first TS of aqueous Y-O scission in YCl2(H2O)-OY(OH)2(H2O) (Y2O3 cluster model) by H2O2, its O-O bond preserved, 3 further explicit waters, etchant at 1 mol/L, a path on which the metal first binds the new group; at this point: Y-O forms
functional: ωB97M-V/SMD//B3LYP-D4
Wiberg index of the scissile Y–O bond to the leaving group: 0.43
Wiberg index for the partially formed Y-O bond: 0.15